First-principles data

PBE run on orthorhombic F8FeLiMn2 in Immm, #71 finished: calculated band gap = 0.23 eV
HSEsol run on cubic Br6RbTa in F-43m, #216 finished: net magnetic moment = 0.00 μB per atom